Calculated properties

Q: What does GGA-PBE give for SiO2 (silicon(IV) oxide) in I4_1/amd, No. 141?
A: The relative energy E_rel (reference: C2/c structure) is 232.4 meV per atom.